Calculated properties

SrRh2SiGe (P4/nmm), (110) slab, thickness t = 8.5 Å by HSE06 hybrid DFT => work function 3.7 eV
ZrRhAs (Pnma), (010) slab, thickness t = 5.9 Å by WC => work function 4.2 eV